{"compound": "AgHg2AlTe4", "space_group": "I-42m", "system": "self-trapped electron", "method": "r2SCAN+rVV10", "remark": "no self-trapped carrier was found", "trapping energy [eV]": 0.00}
{"compound": "KBi2CuS4", "space_group": "Cmc21", "system": "self-trapped electron", "method": "DFT (r2SCAN)", "remark": "no self-trapped carrier was found", "trapping energy [eV]": 0.00}
{"compound": "Ba8In8O19", "space_group": "Cm", "system": "self-trapped electron", "method": "DFT (r2SCAN)", "remark": "no self-trapped carrier was found", "trapping energy [eV]": 0.00}
{"compound": "monoclinic HgCu₂SiSe₃S", "space_group": "Cm", "system": "excess electron self-trapped as a small polaron", "method": "DFT (r2SCAN)", "remark": "no self-trapped carrier was found", "trapping energy [eV]": 0.00}
{"compound": "tetragonal Cd₂HgMgSe₄", "space_group": "I4̄2m", "system": "excess electron self-trapped as a small polaron", "method": "r2SCAN+rVV10", "remark": "no self-trapped carrier was found", "trapping energy [eV]": 0.00}
{"compound": "orthorhombic CsOH", "space_group": "Pnma", "system": "excess electron self-trapped as a small polaron", "method": "DFT (r2SCAN)", "remark": "no self-trapped carrier was found", "trapping energy [eV]": 0.00}
{"compound": "ScWN3", "space_group": "R3c", "system": "self-trapped electron", "method": "DFT (r2SCAN)", "remark": "no self-trapped carrier was found", "trapping energy [eV]": 0.00}
{"compound": "monoclinic Ca₆K₂Si₄O₁₅", "space_group": "P2/c", "system": "self-trapped hole (STH)", "method": "DFT (r2SCAN)", "trapping energy [eV]": 0.96, "level above valence band [eV]": 2.65, "distortion energy [eV]": 1.69}
{"compound": "SrSeO3", "space_group": "P21/m", "system": "self-trapped electron", "method": "DFT (r2SCAN)", "trapping energy [eV]": 0.86, "level below conduction band [eV]": 2.24, "distortion energy [eV]": 1.38}
{"compound": "OsSbSe", "space_group": "P21/c", "system": "self-trapped electron", "method": "DFT (r2SCAN)", "remark": "no self-trapped carrier was found", "trapping energy [eV]": 0.00}
{"compound": "orthorhombic LaV₂O₉I", "space_group": "Pbcm", "system": "self-trapped hole (STH)", "method": "DFT (r2SCAN)", "trapping energy [eV]": 0.57, "level above valence band [eV]": 1.46, "distortion energy [eV]": 0.89, "hopping barrier [eV]": 0.27}
{"compound": "monoclinic Li₂B₆O₉F₂", "space_group": "Cc", "system": "self-trapped hole (STH)", "method": "DFT (r2SCAN)", "trapping energy [eV]": 1.26, "level above valence band [eV]": 3.22, "distortion energy [eV]": 1.96, "hopping barrier [eV]": 0.83}
{"compound": "tetragonal ZnBaPF", "space_group": "P4/nmm", "system": "excess electron self-trapped as a small polaron", "method": "DFT (r2SCAN)", "remark": "no self-trapped carrier was found", "trapping energy [eV]": 0.00}
{"compound": "tetragonal Hf₃Ba₄O₁₀", "space_group": "I4/mmm", "system": "self-trapped hole (STH)", "method": "DFT (r2SCAN)", "trapping energy [eV]": 0.47, "level above valence band [eV]": 1.45, "distortion energy [eV]": 0.98, "hopping barrier [eV]": 0.07}
{"compound": "cubic W₂HfO₈", "system": "excess electron self-trapped as a small polaron", "method": "DFT (r2SCAN)", "trapping energy [eV]": 0.66, "level below conduction band [eV]": 1.77, "distortion energy [eV]": 1.11, "hopping barrier [eV]": 0.32}
{"compound": "TlCuThSe3", "space_group": "Cmcm", "system": "self-trapped hole", "method": "r2SCAN+rVV10", "remark": "no self-trapped carrier was found", "trapping energy [eV]": 0.00}
{"compound": "monoclinic Pt₂CuS₄", "space_group": "P2/m", "system": "excess electron self-trapped as a small polaron", "method": "DFT (r2SCAN)", "remark": "no self-trapped carrier was found", "trapping energy [eV]": 0.00}
{"compound": "LaSb3Te6", "space_group": "P21/m", "system": "self-trapped electron", "method": "r2SCAN+rVV10", "remark": "no self-trapped carrier was found", "trapping energy [eV]": 0.00}
{"compound": "triclinic MoSrN₃", "space_group": "P1", "system": "self-trapped hole (STH)", "method": "DFT (r2SCAN)", "trapping energy [eV]": 0.24, "level above valence band [eV]": 0.62, "distortion energy [eV]": 0.38, "hopping barrier [eV]": 0.10}
{"compound": "orthorhombic HgLiCsS₂", "space_group": "Cmme", "system": "self-trapped hole (STH)", "method": "r2SCAN+rVV10", "trapping energy [eV]": 0.19, "level above valence band [eV]": 1.16, "distortion energy [eV]": 0.97}
{"compound": "monoclinic Al₂Si₂O₇", "space_group": "C2/c", "system": "self-trapped hole (STH)", "method": "DFT (r2SCAN)", "trapping energy [eV]": 0.95, "level above valence band [eV]": 2.47, "distortion energy [eV]": 1.52, "hopping barrier [eV]": 0.48}
{"compound": "ZnAl2S4", "space_group": "Fd-3m", "system": "self-trapped hole", "method": "DFT (r2SCAN)", "remark": "no self-trapped carrier was found", "trapping energy [eV]": 0.00}
{"compound": "triclinic WSrON₂", "space_group": "P1", "system": "excess electron self-trapped as a small polaron", "method": "DFT (r2SCAN)", "remark": "no self-trapped carrier was found", "trapping energy [eV]": 0.00}
{"compound": "delafossite YCuO2", "space_group": "R-3m", "system": "self-trapped hole", "method": "DFT (r2SCAN)", "trapping energy [eV]": 0.17, "level above valence band [eV]": 0.60, "distortion energy [eV]": 0.43, "hopping barrier [eV]": 0.03}
{"compound": "cubic AlGa₇Sb₈", "space_group": "F4̄3m", "system": "excess electron self-trapped as a small polaron", "method": "r2SCAN+rVV10", "remark": "no self-trapped carrier was found", "trapping energy [eV]": 0.00}
{"compound": "cubic GaAs", "system": "excess electron self-trapped as a small polaron", "method": "DFT (r2SCAN)", "remark": "no self-trapped carrier was found", "trapping energy [eV]": 0.00}
{"compound": "monoclinic ScYSe₃", "space_group": "C2/m", "system": "excess electron self-trapped as a small polaron", "method": "r2SCAN+rVV10", "remark": "no self-trapped carrier was found", "trapping energy [eV]": 0.00}
{"compound": "double perovskite Ca₃TeO₆", "system": "self-trapped hole (STH)", "method": "DFT (r2SCAN)", "trapping energy [eV]": 0.73, "level above valence band [eV]": 1.93, "distortion energy [eV]": 1.20, "hopping barrier [eV]": 0.34}
{"compound": "delafossite RhAgO₂", "system": "excess electron self-trapped as a small polaron", "method": "DFT (r2SCAN)", "remark": "no self-trapped carrier was found", "trapping energy [eV]": 0.00}
{"compound": "LiCa2C3H", "space_group": "P4/mbm", "system": "self-trapped hole", "method": "DFT (r2SCAN)", "remark": "no self-trapped carrier was found", "trapping energy [eV]": 0.00}
{"compound": "LiNbO3-type ZnGeO3", "space_group": "R3c", "system": "self-trapped hole", "method": "DFT (r2SCAN)", "trapping energy [eV]": 0.29, "level above valence band [eV]": 1.07, "distortion energy [eV]": 0.78}
{"compound": "orthorhombic MoO₃", "space_group": "Pna2₁", "system": "self-trapped hole (STH)", "method": "DFT (r2SCAN)", "trapping energy [eV]": 0.35, "level above valence band [eV]": 1.15, "distortion energy [eV]": 0.80, "hopping barrier [eV]": 0.05}